{"compound": "Si-doped monoclinic HfO2 (P21/c) with 6.25% of cation sites doped and uncompensated O vacancies on 1.56% of O sites", "system": "fully relaxed Hf30Si2O63 supercell, one special quasi-random structure", "method": "r2SCAN+rVV10", "cell angle beta [°]": 99.5, "volume/cation [Å^3]": 34.01}